compound, case, functional, remark, "log10(k∞,max/s⁻¹) at 200 °C", "log10(k∞,max/s⁻¹) at 300 °C", "log10(k∞,max/s⁻¹) at 400 °C"
the gas-phase reaction SrMe2 → SrMe + Me, -, a collision-limit estimate on ωB97M(2)//PBE0-D3(BJ), not checked against measurements, -4.5, -0.8, 1.7
gas-phase reaction MnCp(vtms)(CO)2 → MnCp(vtms)(CO) + CO, vtms: vinyltrimethylsilane, a collision-limit estimate on PBE0-D3(BJ), not checked against measurements; the functionals disagree widely, 4.3, 6.9, 8.6
gas-phase reaction BMe2(SiH3) → BMe2 + SiH3, -, a collision-limit estimate on r2SCAN-D4//PBE0-D3(BJ), not checked against measurements, -17.6, -11.4, -7.1
gas-phase reaction ZnBr2 → ZnBr + Br, -, a collision-limit estimate on ωB97M-V//PBE0-D3(BJ), not checked against measurements, -23.4, -16.4, -11.4
gas-phase reaction TaEt → Ta + Et, -, a collision-limit estimate on ωB97M-V//PBE0-D3(BJ), not checked against measurements; spin-orbit coupling is treated only roughly, -4.7, -1.1, 1.4
gas-phase reaction Ag(allyl) → Ag + allyl, -, a collision-limit estimate on CCSD(T)//PBE0-D3(BJ), not checked against measurements; the program warned about an electronic state, 1.0, 3.5, 5.3
gas-phase reaction MnCp(vtms)(CO)2 → MnCp(CO)2 + SiMe3(vinyl), vtms: vinyltrimethylsilane, a collision-limit estimate on r2SCAN-D4//PBE0-D3(BJ), not checked against measurements; a ground state's spin is unsure, 5.0, 7.8, 9.8
the gas-phase reaction [Cd(OH)2]2 → 2 Cd(OH)2, -, a collision-limit estimate on CCSD(T)//PBE0-D3(BJ), not checked against measurements; a structure keeps a stray imaginary mode, 1.7, 4.5, 6.5
the gas-phase reaction Li(NMe2) → Li + NMe2, -, a collision-limit estimate on CCSD(T)//PBE0-D3(BJ), not checked against measurements, -10.2, -5.5, -2.2
the gas-phase reaction AlMe2(dmp) → AlMe2 + dmp, dmp: 3-dimethylaminopropyl, a collision-limit estimate on ωB97M-V//PBE0-D3(BJ), not checked against measurements, -27.3, -18.9, -13.0
gas-phase reaction SeH → Se + H, -, a collision-limit estimate on PBE0-D3(BJ), not checked against measurements, -19.1, -13.1, -8.9
gas-phase reaction MoCp(allyl)(CO)2 → MoCp(CO)2 + allyl, -, a collision-limit estimate on CCSD(T)//PBE0-D3(BJ), not checked against measurements; a ground state's spin is unsure; the program warned about an electronic state, -18.5, -11.7, -6.9